- lanthanum diselenide (P4/nmm): r²SCAN+rVV10 heat of formation -2.01 eV atom⁻¹
- Ti1.25Sc3.75Ge3 (P63/mcm), random solid solution: DFT (r2SCAN) heat of formation -0.83 eV atom⁻¹
- Zr8C3N2 (C2/m): DFT (r2SCAN) heat of formation -1.14 eV atom⁻¹
- Ag2.25Cu0.75PS4 (Pmn21), random solid solution: DFT (r2SCAN) heat of formation -0.28 eV atom⁻¹